the reaction Ni(CH3N(CH3)CH2CHN(CH3)CH3)* → Ni* + CH3N(CH3)CH2CHN(CH3)CH3* on Al/Ni-terminated NiAl(110) by RPBE//rev-vdW-DF2 (remark: this method puts whole depositions too far uphill) => energy change of the surface reaction, each species adsorbed on its own 0.74 eV
β-Si3N4(0001) with 6.0 NH2 and 6.0 NH per nm², reaction N-H* + N-SiHCl2* → (N)2SiHCl* + HCl (later ligand exchange; following N-H* + SiHCl3 → N-SiHCl2* + HCl; the grafted Si is bonded to one NH of the surface), 1.50 nm² cell by RPBE//r2SCAN+rVV10 (remark: not checked against measurements) => overall reaction energy, products separated 1.64 eV, E_rxn to the isolated products, best site sampled 1.14 eV, energy change of reaction up to the adsorbed products 1.26 eV, energy cost of desorbing the gaseous product from the surface 0.39 eV
decomposition of surface-bound Ti(NH3) to Ti* and NH3* on N/Ti-terminated TiN (100) by optB88-vdW//rev-vdW-DF2 (remark: this method puts whole depositions too far uphill) => energy change of the surface reaction, each species adsorbed on its own 0.21 eV
amorphous HfO2 surface bearing 6.7 OH groups per nm², reaction [C4H4N]* + HfCl4 → Cl* + [C4H4N]HfCl3 at a full inhibitor layer of pyrrole (bound by pyrrole + OH* → C4H4N* + H2O; 3.3 per nm²), less one molecule per cell,, 1.19 nm² supercell by r2SCAN+rVV10 (remark: not checked against measurements; one patch of a glass that a learned potential made; the separated products may be too high) => ΔE, separated reactants → separated products -0.16 eV
surface reaction WO(C2H4)F3_ads → WOF3_ads + C2H4_ads over W(110) by optB88-vdW//rev-vdW-DF2 (remark: this method puts whole depositions too far uphill) => energy change of the surface reaction, each species adsorbed on its own -0.79 eV
BO* dissociation to B* and O* on the Al-terminated Al3Ta(110) surface by r2SCAN+rVV10//rev-vdW-DF2 (remark: not checked against measurements) => energy change of the surface reaction, each species adsorbed on its own 0.79 eV
hydroxylated monoclinic ZrO2(-111) surface with a bridging OH density of 4.5 nm⁻², reaction OH* + MeSO3H → O3SMe* + H2O (surface group's replacement), 1.33 nm² surface cell by ωB97M-V//r2SCAN+rVV10 (remark: not checked against measurements; the product isn't quite the equation's) => energy of reaction between isolated reactants and isolated products -1.89 eV, reaction energy to the adsorbed product state, referenced to the separated reactants, before desorption -2.05 eV, energy cost of desorbing the gaseous product from the surface 0.16 eV
bare Mo(110) slab, reaction [C5H7O2]* + MoOF4 → F* + [C5H7O2]MoOF3* at a full inhibitor layer of acetylacetone (enol) (bound by Hacac → C5H7O2* + ½ H2; 3.3 per nm²), 1.54 nm² supercell by rev-vdW-DF2//r2SCAN+rVV10 (remark: not checked against measurements) => reaction energy with the products still adsorbed, referenced to the separated reactants -0.49 eV
dissociation of adsorbed C2H2 into 2 adsorbed CH on Rh(111) at an I precoverage of 4.0 nm⁻², surface cell area 1.01 nm² by rev-vdW-DF2 (remark: not checked against measurements) => energy change of the surface reaction, each species adsorbed on its own -0.48 eV
reaction Mo(N(CH3)2)2* + H* → Mo(N(CH3)2)* + HN(CH3)2* on Si-terminated Mo3Si(110) by r2SCAN+rVV10//rev-vdW-DF2 (remark: this method puts whole depositions too far uphill) => energy change of the surface reaction, each species adsorbed on its own 0.13 eV
SiO2(101) surface (α-cristobalite) bearing 4.9 OH/nm² as single silanols, reaction O-Zr(C5H5)(NMe2)2* + O3 → O-Zr(NMe2)2(C5H5O3)* (oxidant's insertion; following O-H* + ZrCp(NMe2)3 → O-Zr(C5H5)(NMe2)2* + HNMe2; the grafted Zr is bonded to one O of the surface), 1.63 nm² surface cell by HSE06-D3(BJ)//r2SCAN+rVV10 (remark: not checked against measurements) => reaction energy relative to the separated reactants -0.86 eV
non-crystalline Ga2O3, reaction Ga-O + H2O → Ga-OH + H-O of one molecule with one Ga-O bond, for one representative 1.84 Å Ga–O bond, attacked Ga coordinated by 4 O, leaving O by 3 Ga, at 114° and 114° to the breaking bond by rev-vdW-DF2 on r2SCAN+rVV10 geometries (remark: the same calculation in r2SCAN+rVV10 missed its lab check on reaction energies; a learned potential made the glass; other bonds change too; the search is unsure in glasses with a metal; the attacked bond doesn't fully break) => net reaction energy E_rxn (reference: molecule in vacuum and empty glass matrix, negative values favorable) 0.05 eV
reaction CN* → C* + N* on Ni/Si-terminated NiSi(010) (axes b < a < c) by rev-vdW-DF2 (remark: not checked against measurements) => energy change of the surface reaction, each species adsorbed on its own -0.47 eV
the reaction Ti(CH2)(CH3)Cp2* → Ti(CH3)Cp2* + CH2* on Al-terminated Al3Ti(110) by RPBE//rev-vdW-DF2 (remark: this method puts whole depositions too far uphill) => energy change of the surface reaction, each species adsorbed on its own 0.10 eV
dissociation of adsorbed CHNH into adsorbed CNH and an adsorbed H atom on Ni-terminated δ-Ni2Si(100) (axes b < a < c) by optB88-vdW//rev-vdW-DF2 (remark: not checked against measurements) => energy change of the surface reaction, each species adsorbed on its own 0.40 eV
the reaction SiF2* → SiF* + F* on Ru(0001) by rev-vdW-DF2 (remark: not checked against measurements) => energy change of the surface reaction, each species adsorbed on its own 0.57 eV